r2SCAN+rVV10 gives K₂Ca₂(CO₃)₃ in R3 a D_calc of 2.73 g/cm3, a ΔE vs. competing phases of 9 meV atom⁻¹ and an atomization energy per atom of 5.73 eV per atom.
r2SCAN meta-GGA predicts that gamma-Nb₅Si₃ has an elongation of the equilibrium morphology of 1, a Wulff shape flatness of 1.26, a proportion of the equilibrium particle surface occupied by the dominant facet type of 29 %, a Wulff-averaged surface energy of 2.22 J m-2, a formation energy of a 5-nanometer particle of -0.352 eV per atom and a sphericity of the Wulff shape of 0.97.
r2SCAN meta-GGA predicts that Sc2VTe4 in C2/m has an average volume per atom of 27.8 Å³/atom.
r2SCAN meta-GGA gives the (11-20) W₂Ni₃Si surface in P6₃/mmc (remark: on (11−20), S nearest to Ni and W, H to Ni) a kinetic barrier to dissociation of surface-bound H₂S with the r2SCAN meta-GGA of 0.10 eV.
r2SCAN meta-GGA predicts that NaAg₄F₅ in I4/m has an average volume per atom of 13.7 Å³/atom.
r2SCAN+rVV10 predicts that Hf₃SnO₈ in P-1 has a ΔH_f of -3.35 eV per atom.
r2SCAN+U with 1.5 eV on Fe predicts that γ-Fe₂WO₆ (element: O, u: Fe 1.5) has a formation energy of a surface O vacancy of 2.76 eV.
r2SCAN+rVV10 predicts that TmMg₂Sn in P4/mmm has a D_calc of 6.09 g/cm3, a ΔE vs. competing phases of 32 meV atom⁻¹ and an electronic density of states at the Fermi level N(E_F) of 0.29 per eV per atom.
HSE06 hybrid DFT predicts that RbB₃O₅ in P2₁2₁2₁ has a computed direct gap E_g^dir of 7.34 eV.
r2SCAN+rVV10 gives ordered CdSe₀.₅S₀.₅ in P3m1 a D_calc of 5.23 g/cm3, a ΔE vs. competing phases of 7 meV atom⁻¹ and an atomization energy per atom of 2.86 eV per atom.
r2SCAN meta-GGA predicts that NaBaBO₃ in C2/m has a bulk modulus of 73 GPa.
G₀W₀@r2SCAN gives InSbSe in Pnma a computed G₀W₀ quasiparticle band gap of 1.20 eV.
r2SCAN+U predicts that the (10-1) Ba₂ZnV₂O₈ surface in P2₁/c has a γ_surf of 0.68 J m-2.
r2SCAN meta-GGA predicts that FeCo₅ in Cmmm has a rigidity modulus of 78 GPa and a Young's modulus of 208 GPa.
r2SCAN+rVV10 predicts that ScPd₂Au in Pmmn has a computed energy gap of 0.00 eV.
r2SCAN meta-GGA gives the (110) surface of NiIr3 in I4/mmm an electron work function of 4.94 eV.